DFT results

Formula	Symmetry	System	Theory	Remark	Result
Ge2 Si4 W3	Fmm2	-	PET-OMat-S (machine-learned potential)	-	lowest optical phonon frequency at Γ (imaginary shown as negative) 115.2 cm^-1
CaZn2Sb2	P-3m1	(11-20) surface, 4.4 Å film	DFT (r2SCAN)	doubtful: it includes the strain energy of another functional's geometry	γ_surf 0.48 J m⁻²
O2 Th1	I4/mmm	substitutional Cl on the O site, -2% (001) epitaxial strain, dopant fraction 1/16	DFT (PBEsol)	-	substitutional energy 7.09 eV
Cd1 Hg1 Se1 Te1	R3m	(11-20) surface plane, 6.8 Å thick	DFT (PBE)	-	ionization potential 5.28 eV
manganite (HMnO2)	-	substitutional F on the O site (3-fold site), substitution level 1/16	DFT (PBEsol)	-	substitutional energy 0.13 eV
Ge1 Pd6 Pt2 Si7	Pm	-	PET-MAD-S 1.6 (machine-learned potential)	-	Hill-averaged shear modulus GH 68.87 GPa; VRH Young's modulus 179.7 GPa; maximum zone-centre vibrational frequency of the computational cell 386.5 cm^-1; Pt8GeSi7–Pd8GeSi7 mixing energy (Pm endmembers as reference) -15.97 meV per atom
CaMoO4	I41/a	(001) surface, 11.1 Å film	DFT (LDA)	-	γ_surf 0.65 J m⁻²
IrNi3GeSi3	Pm	Al substituting for Si (next to 2 Ge, 1 Ir and 5 Ni), 1 in 12	DFT (PBEsol)	-	electronic density of states near the Fermi level (within about 0.4 eV) 0.290 states/eV per atom
As2 In6 P1 Sb3	Cm	-	PET-OMat-S (machine-learned potential)	doubtful: the cell and its end members may not have kept one structure	In3AsSb2–In3AsP2 mixing energy (Cmc21 endmembers as reference) 14.41 meV per atom
Ba1 F4 Zn1	Cmc21	(110) surface plane, 8.0 Å thick	PBE0@PBE	-	calculated band-gap energy 7.74 eV
Cl3 Y1	C2/m	sheet, 2 ML	optB86b-vdW	-	E_vac − E_CBM 3.59 eV
Te1 Zr1	P-6m2	neutral Te-on-Zr antisite defect, Te-rich case, periodic cell with 36 atoms	DFT (PBEsol)	-	defect formation enthalpy ΔHf 2.11 eV
RbCd4As3	R-3m	P substituting for As (8-fold site), 1 in 12	DFT (r2SCAN)	doubtful: it includes the strain energy of another functional's geometry	substitutional energy 0.23 eV
Ba2 N1	R-3m	(10-11) surface plane, 10.1 Å thick	WC	-	electronic density of states near the Fermi level (within about 0.2 eV) 0.520 states/eV per atom
B11 ZrAg	P4/nmm	(001) surface, 6.5 Å film	rev-vdW-DF2	doubtful: it includes the strain energy of another functional's geometry	γ_surf 2.64 J m⁻²
Al1 As1 B1 N1	Cm	-	DFT (PBEsol)	-	shortest interatomic distance 1.444 Å
Cu2 Ni1	Immm	(010) surface plane, 9.0 Å thick	DFT (PBE)	-	mean nearest-neighbour distance 2.498 Å; distance between the top and bottom atomic planes of the slab 7.134 Å; shortest interatomic distance 2.492 Å
Al1 B2 Ga1 N4	Cm	-	DFT (PBEsol)	-	lowest optical phonon frequency at Γ (imaginary shown as negative) 188.5 cm^-1; one-third of the trace of the high-frequency dielectric tensor 5.154
Mo2 N3 Ru1	Cc	neutral vacant N site (next to 5 Mo and 1 Ru), 36-site supercell	DFT (r2SCAN)	-	electronic density of states near the Fermi level (within about 0.4 eV) 0.466 states/eV per atom
Al1 B1 N2	P3m1	(11-20) surface plane, 4.3 Å thick	DFT (PBEsol)	-	E_vac − E_CBM 3.14 eV
α-Bi	-	(11-20) surface plane, 13.7 Å thick	DFT (PBE)	-	mean nearest-neighbour distance 3.053 Å; distance between the top and bottom atomic planes of the slab 11.27 Å; shortest interatomic distance 3.042 Å
C1 Ga2 S1	R3m	-	DFT (PBEsol)	-	a 3.468 Å; unit-cell parameter c 18.27 Å
Ir1 O4 Ti1	Cmmm	(010) surface plane, 13.1 Å thick	DFT (PBE)	-	E_vac − EF 5.89 eV
4H-ZnS	P63mc	(11-20) surface plane, 9.6 Å thick	RPBE	doubtful: it includes the strain energy of another functional's geometry	γ_surf 0.37 J m⁻²